Simulation summary

compound, symmetry, experiment, method, remark, result
In2SiTe6, C2/c, -, r2SCAN+rVV10, -, shear elastic modulus 11 GPa; Young's modulus of elasticity 26 GPa
2H-gallium monosulfide, -, band gap = 2.5 eV, HSE06, -, computed electronic band gap 2.30 eV
Ca3GeN, Pm-3m, -, r2SCAN, the magnetic order is undecided, maximum on-site magnetic moment 0.30 Bohr magnetons; magnetisation μ0M 0.06 T; magnitude of the spin polarisation P at the Fermi energy 44 %; energetic preference for ferromagnetism over the lowest-lying alternative ordering 2 meV per magnetic atom
LaO6ScTe, P312, -, r2SCAN, -, enthalpy of formation -2.71 eV/atom
Bi2Mg4O9, P-3c1, -, r2SCAN, -, cell volume per atom 11.5 Å³ per atom
PdSSn, P213, -, r2SCAN, -, enthalpy of formation -0.54 eV/atom
Ti3Ge2, P4/mbm, -, PBEsol, -, enthalpy of formation -0.72 eV/atom
Cd2STe2Zn, Cmc21, -, strained cells' stresses (r2SCAN+rVV10), -, longitudinal elastic stiffness given to AMSET 76 GPa